MoCuAl4 (space group P4/mmm), (101) surface, 10.1 Å film by HISS -> density of states within about 0.2 eV of the Fermi level 0.437 states/eV per atom
Ni4CaSb2 (space group P4_2/mnm, tetragonal), (1 0 0) surface plane, 11.3 Å thick film by DFT-PBEsol -> density of states within about 0.2 eV of the Fermi level 0.895 states/eV per atom